{"compound": "Ba-substituted perovskite SrTiO3 (3 Ba on Sr sites per 4 formula units)", "system": "lowest arrangement found, (110) film at -2% biaxial strain, space group Pmm2, pseudocubic axes a ≤ b", "method": "r2SCAN+rVV10", "remark": "not checked against measurements; for one orientation of the dopants", "cell parameter a [angstrom]": 3.965, "b lattice parameter [angstrom]": 3.965, "c-axis lattice constant [angstrom]": 3.899, "cell volume per formula unit [Å^3]": 61.26, "mean bridging-anion bond angle between neighbouring octahedra [°]": 173.8, "maximum angular distortion of the unit cell from 90° [°]": 1.9}
{"compound": "polar orthorhombic (Pca21) HfO2 with Nd on 18.8% of the cation sites and compensating vacancies on 4.69% of the O sites", "system": "zero pressure, one Hf26Nd6O61 SQS", "method": "DFT (LDA)", "remark": "not checked against measurements; the polar phase is strongly distorted", "unit-cell parameter a [angstrom]": 5.213, "unit-cell parameter b [angstrom]": 5.072, "c-axis lattice parameter [angstrom]": 5.116}
{"compound": "Rh3V", "space_group": "No. 221", "experimental value": "a = 3.784 Å (γ′, Cu3Au type)", "method": "RPBE", "a-axis lattice constant [angstrom]": 3.8253}
{"compound": "ZrO2:(Sr,Ta) in the polar Pca2₁ phase, on 3.12% and 6.25% of cation sites respectively", "system": "zero pressure, one Zr29Ta2SrO64 SQS", "method": "DFT-r2SCAN", "remark": "not checked against measurements", "unit-cell parameter a [angstrom]": 5.294, "unit-cell parameter b [angstrom]": 5.077, "c-axis lattice parameter [angstrom]": 5.106}